Computed values

According to DFT (r2SCAN), a neutral vacant N site (Va_N) (next to 2 In, 3 Sc and 1 Y) in YSc2InN4 (yttrium scandium indium nitride) (P2/m) (supercell of 32 atoms) has an average outward movement of the atoms coordinating the defect site of 0.044 Å and a maximum host-atom displacement of 0.140 Å.
At the DFT (r2SCAN) level, a neutral vacant Y site (Va_Y) in intermetallic YTaAl (P4/nmm) (supercell of 24 atoms) shows an average outward movement of the atoms coordinating the defect site of -0.161 Å and a maximum host-atom displacement of 0.162 Å.
According to DFT (r2SCAN), a neutral vacant Zn site (Va_Zn) in intermetallic BaZnAl3 (I4mm) (supercell of 45 atoms) has an average outward movement of the atoms coordinating the defect site of 0.097 Å and a maximum host-atom displacement of 0.348 Å.
According to DFT (r2SCAN), a neutral Sb vacancy in Au3In2Sb (C2/m) (36-atom cell) has an average outward movement of the atoms coordinating the defect site of -0.010 Å and a maximum host-atom displacement of 0.152 Å.
According to DFT (r2SCAN), a neutral Al-on-In antisite (site 2 of 3) in In3Ga2Al3As8 (Cm) (48-atom cell) has an average outward movement of the atoms coordinating the defect site of -0.141 Å and a maximum host-atom displacement of 0.152 Å.
At the DFT (r2SCAN) level, a neutral vacant Mg site (Va_Mg) in SrMg2H6 (strontium magnesium hydride) (P4/mmm) (supercell of 72 atoms) shows an average outward movement of the atoms coordinating the defect site of 0.034 Å and a maximum host-atom displacement of 0.398 Å.
According to DFT (r2SCAN), a neutral vacant Ag site (Va_Ag) (next to 4 Ag, 4 Au and 4 Mg) in intermetallic Mg2Au3Ag4 (C2/m) (supercell of 36 atoms) has an average outward movement of the atoms coordinating the defect site of -0.044 Å and a maximum host-atom displacement of 0.090 Å.
At the DFT (r2SCAN) level, a neutral vacant F site (Va_F) (site 2 of 3) in Li2MoOF5 (Cm) (supercell of 27 atoms) shows an average outward movement of the atoms coordinating the defect site of 0.177 Å and a maximum host-atom displacement of 0.244 Å.
According to DFT (r2SCAN), a neutral Sn-on-In antisite (Sn_In) (site 6 of 6) in intermetallic Ag2In6Sn (Cm) (supercell of 27 atoms) has an average outward movement of the atoms coordinating the defect site of 0.005 Å and a maximum host-atom displacement of 0.040 Å.
According to DFT (r2SCAN), a neutral Al-on-Cu antisite (Al_Cu) in intermetallic Ru2PtCuAl2 (Cmmm) (supercell of 24 atoms) has an average outward movement of the atoms coordinating the defect site of 0.003 Å and a maximum host-atom displacement of 0.014 Å.
At the DFT (r2SCAN) level, a neutral In-on-Pt antisite (In_Pt) (site 5 of 5) in intermetallic FePt12In3 (P4/mmm) (supercell of 32 atoms) shows an average outward movement of the atoms coordinating the defect site of 0.035 Å and a maximum host-atom displacement of 0.180 Å.
At the DFT (PBEsol) level, a neutral Ni-on-Mn antisite (Ni_Mn) in intermetallic MnFePtNi (Imm2) (supercell of 32 atoms) shows an average outward movement of the atoms coordinating the defect site of -0.007 Å and a maximum host-atom displacement of 0.035 Å.
At the DFT (r2SCAN) level, a neutral C vacancy (site 1 of 2) in Zr8C3N4 (C2/m) (30-atom cell) shows an average outward movement of the atoms coordinating the defect site of 0.076 Å and a maximum host-atom displacement of 0.089 Å.
According to DFT (r2SCAN), a neutral Zr-on-Co antisite (Zr_Co) in intermetallic Hf2Zr2Co2In5 (P2/m) (supercell of 33 atoms) has an average outward movement of the atoms coordinating the defect site of 0.133 Å and a maximum host-atom displacement of 0.197 Å.
According to DFT (r2SCAN), a neutral C vacancy (next to 4 Hf and 2 Ti) in HfTi2C2N (I4mm) (30-atom cell) has an average outward movement of the atoms coordinating the defect site of 0.069 Å and a maximum host-atom displacement of 0.151 Å.
At the HSE06+D3 level, a neutral vacant Zn site (Va_Zn) (4-fold site) in CdSn3Zn2O6 (cadmium tin zinc oxide) (Pm) (supercell of 24 atoms) shows an average outward movement of the atoms coordinating the defect site of 0.427 Å and a maximum host-atom displacement of 0.770 Å.
At the DFT (r2SCAN) level, a neutral Ag-on-Co antisite in Ti4CoAg (P4/mmm) (24-atom cell) shows an average outward movement of the atoms coordinating the defect site of 0.101 Å and a maximum host-atom displacement of 0.105 Å.
According to DFT (r2SCAN), a neutral Hf vacancy (next to 4 Ge) in Hf3Ge (P1) (32-atom cell) has an average outward movement of the atoms coordinating the defect site of -0.012 Å and a maximum host-atom displacement of 0.173 Å.
At the DFT (r2SCAN) level, a neutral vacant P site (Va_P) (site 3 of 3) in GaAl5P3As3 (Pmm2) (supercell of 24 atoms) shows an average outward movement of the atoms coordinating the defect site of -0.089 Å and a maximum host-atom displacement of 0.965 Å.
At the DFT (r2SCAN) level, a neutral vacant Al site (Va_Al) (8-fold site) in intermetallic Y2Pt4NiAl3 (P-4m2) (supercell of 30 atoms) shows an average outward movement of the atoms coordinating the defect site of -0.010 Å and a maximum host-atom displacement of 0.099 Å.
According to DFT (r2SCAN), a neutral vacant Ga site (Va_Ga) in intermetallic Sc2CoGa (P4/mmm) (supercell of 32 atoms) has an average outward movement of the atoms coordinating the defect site of -0.021 Å and a maximum host-atom displacement of 0.066 Å.
At the DFT (r2SCAN) level, a neutral vacant Cr site (Va_Cr) (next to 4 Cr and 4 V) in intermetallic VCr2Mn (F-43m) (supercell of 32 atoms) (remark: doubtful) shows an average outward movement of the atoms coordinating the defect site of -0.015 Å and a maximum host-atom displacement of 0.037 Å.
According to DFT (r2SCAN), a neutral Zn-on-Ni antisite (site 1 of 2) in Ni6ZnSn (P-6m2) (24-atom cell) has an average outward movement of the atoms coordinating the defect site of 0.020 Å and a maximum host-atom displacement of 0.068 Å.
At the DFT (r2SCAN) level, a neutral vacant Ru site (Va_Ru) in RuNiGe4 (ruthenium nickel germanide) (Fmmm) (supercell of 24 atoms) shows an average outward movement of the atoms coordinating the defect site of -0.031 Å and a maximum host-atom displacement of 0.270 Å.